{"compound": "Fe₆ScGe₄", "space_group": "R3̄m", "system": "silicon on the germanium site (Si_Ge) (10-fold site), 1 out of 16", "method": "PBEsol", "remark": "not the ground state", "electronic DOS in a window of about ±0.4 eV centered on the Fermi energy [states/eV per atom]": 0.994, "spin polarisation near the Fermi level [%]": -40.18, "total spin moment m_s of the cell [μB]": 39.15, "largest local magnetic moment (spin contribution) [μB]": 1.719}
{"compound": "FeRuBa₂O₆", "space_group": "Fm3̄m", "system": "osmium on the iron site (Os_Fe), 1 out of 4", "method": "r²SCAN", "remark": "not the ground state; doubtful", "electronic DOS in a window of about ±0.4 eV centered on the Fermi energy [states/eV per atom]": 0.286, "spin polarisation near the Fermi level [%]": -46.80, "total spin moment m_s of the cell [μB]": 22.23, "largest local magnetic moment (spin contribution) [μB]": 3.930}
{"compound": "Al₄NiRh₃", "space_group": "P4/mmm", "system": "neutral aluminum on the nickel site (Al_Ni), calculated in a cell of 32 atoms", "method": "HSE06", "electronic DOS in a window of about ±0.4 eV centered on the Fermi energy [states/eV per atom]": 0.219}
{"compound": "1T-TiSe₂", "method": "r²SCAN", "electronic DOS in a window of about ±0.4 eV centered on the Fermi energy [states/eV per atom]": 0.299}
{"compound": "Al₅Ru₆Ti", "space_group": "I4/mmm", "system": "neutral titanium on the aluminum site (Ti_Al) (site 1 of 3), calculated in a cell of 24 atoms", "method": "r²SCAN", "electronic DOS in a window of about ±0.4 eV centered on the Fermi energy [states/eV per atom]": 0.624}
{"compound": "CsCl-type PdMn", "system": "platinum on the palladium site (Pt_Pd), 1 out of 16", "method": "r²SCAN", "electronic DOS in a window of about ±0.4 eV centered on the Fermi energy [states/eV per atom]": 0.466, "total spin moment m_s of the cell [μB]": 0.000, "largest local magnetic moment (spin contribution) [μB]": 4.176}
{"compound": "TaZr₂Hf₂S₁₀", "space_group": "P3̄m1", "system": "neutral vacant sulfur site (Va_S) (site 5 of 5), calculated in a cell of 45 atoms", "method": "HSE12", "electronic DOS in a window of about ±0.4 eV centered on the Fermi energy [states/eV per atom]": 0.289}
{"compound": "Cu₃MoTe₄", "space_group": "P4̄3m", "system": "iodine on the tellurium site (I_Te), 1 out of 16", "method": "SG4", "electronic DOS in a window of about ±0.4 eV centered on the Fermi energy [states/eV per atom]": 0.669}
{"compound": "Al₆Ba₅", "space_group": "P6̄m2", "method": "PBEsol", "electronic DOS in a window of about ±0.4 eV centered on the Fermi energy [states/eV per atom]": 0.683}
{"compound": "Al₄InAu₃Ca₂", "space_group": "P4̄m2", "system": "germanium on the indium site (Ge_In), 1 out of 4", "method": "r²SCAN+SOC", "electronic DOS in a window of about ±0.4 eV centered on the Fermi energy [states/eV per atom]": 0.373}
{"compound": "ZrSn2Te2Se4", "space_group": "Cm", "method": "PBEsol", "electronic DOS in a window of about ±0.4 eV centered on the Fermi energy [states/eV per atom]": 0.329}
{"compound": "Zn₈Pd₄Y", "space_group": "C2/m", "system": "neutral vacant palladium site (Va_Pd) (site 2 of 2), calculated in a cell of 26 atoms", "method": "HSEsol", "electronic DOS in a window of about ±0.4 eV centered on the Fermi energy [states/eV per atom]": 0.391}
{"compound": "AlPt₂Y", "space_group": "R3̄m", "method": "PBEsol", "electronic DOS in a window of about ±0.4 eV centered on the Fermi energy [states/eV per atom]": 0.462}
{"compound": "Cu₃Pd₄V", "space_group": "Pmma", "system": "neutral palladium on the vanadium site (Pd_V), calculated in a cell of 32 atoms", "method": "PBEsol", "electronic DOS in a window of about ±0.4 eV centered on the Fermi energy [states/eV per atom]": 0.724, "spin polarisation near the Fermi level [%]": 3.84, "total spin moment m_s of the cell [μB]": 0.556, "largest local magnetic moment (spin contribution) [μB]": 0.320}
{"compound": "Cu₂SiGeO₆", "space_group": "Pmm2", "method": "r²SCAN+D3(BJ)", "electronic DOS in a window of about ±0.4 eV centered on the Fermi energy [states/eV per atom]": 0.396}
{"compound": "Al₈Ga₂V", "space_group": "P1̄", "method": "rev-vdW-DF2", "electronic DOS in a window of about ±0.4 eV centered on the Fermi energy [states/eV per atom]": 0.426}